DFT results

[HSE06-D3(BJ) on r2SCAN+rVV10 geometries] α-In2Se3 vdW bilayer stacked AbBcA BaCcB with fourfold coordination in the two outer cation planes, P = 4 GPa along the layer normal, ABC notation starting at the bottom, uppercase for anion sites (remark: not checked against measurements; a layer's own planes slip at some shifts, so it may keep its form only by symmetry): electrostatic potential step Δφ across the slab (vacuum above minus below) = 40.1 mV
[HSE06-D3(BJ) on r2SCAN+rVV10 geometries] 5-layer stack of WS2 in AbA BcB CbC AcA CaC stacking, stacking listed bottom to top, anions in uppercase (remark: not checked against measurements): electrostatic potential step Δφ across the slab (vacuum above minus below) = 1.1 mV, vertical 2D polarization (up is positive) = 0.010 pC/m